{"formula": "orthorhombic Ga₃NPSb(100) surface", "sg": "#44", "case": "d_slab = 5.5 Å", "xc": "r2SCAN+D3(BJ)-ATM", "calculated band-gap energy [eV]": 0.00}